Computed values

gaseous CH2=C=O⁺, doublet, cation of: ketene by ωB97X-D3(BJ) -> net Hirshfeld charge on the CH2 fragment 0.49 e, net Hirshfeld charge on the carbon atom carrying no hydrogen atoms 0.42 e, net Hirshfeld charge on the O atom 0.09 e, Hirshfeld spin population on the CH2 group 0.68, Hirshfeld spin population on the C atom not bonded to H 0.12, O Hirshfeld spin population 0.20